First-principles data

Ta2Co3Al in P63/mmc
functional: DFT-r2SCAN
E_form: -0.25 eV/atom

Na3HI2 in Cmcm
functional: DFT-r2SCAN
net magnetization: 0.00 Bohr magnetons per atom

AlSiTe3 in P-31m
functional: DFT-HSE06
calculated smallest valence-to-conduction band separation at the same k-point: 1.86 eV

KSc2Ta3N6 in P-6m2
functional: DFT-r2SCAN
remark: the magnetic order is undecided
net magnetization: 0.09 Bohr magnetons per atom

B-site ordered inverse spinel NFO(110) slab in P4122
functional: DFT-r2SCAN
remark: may be polar
γ_surf: 1.56 J/m^2

Ca3Mg2As2Te2 in R-3m
functional: r2SCAN+rVV10
atomic volume: 26.9 Å³/atom

Co4IrPd4 in I4/mmm
functional: DFT-r2SCAN
atomic volume: 13.2 Å³/atom

K2CdTe2 in Ibam
functional: DFT-r2SCAN
optical dielectric constant calculated with r2SCAN: 4.54